Computed values

When the initial uptake of (benzene)(1,3-cyclohexadiene)ruthenium after the inhibitor (dimethylamino)trimethylsilane (100 Pa; a full layer wherever it stays) on TiN(100) (bare) versus OH-terminated a-SiO2 at 4.1 per nm² (partial pressure of the precursor: 10 Pa) is calculated with transition-state theory on r2SCAN+rVV10 (no better than guessing on published processes) (remark: this method missed its lab check on sticking probabilities; first steps on ideal surfaces, not a film's selectivity; one patch of a glass that a learned potential made; the limits are for a further step that takes 1 s or no time; the slab has a lower form; this approach missed its lab check on selectivity; uptake on SiO2 is rough; uptake on TiN(100) may be too high), the lower limit of log10 of the uptake rate on TiN(100) over that on SiO2 (150 °C) is 39.9, the lower limit of log10 of the uptake rate on TiN(100) over that on SiO2 (250 °C) is 33.4, the upper limit of log10 of the uptake rate on TiN(100) over that on SiO2 (150 °C) is 48.5 and the upper limit of log10 of the uptake rate on TiN(100) over that on SiO2 (250 °C) is 42.9.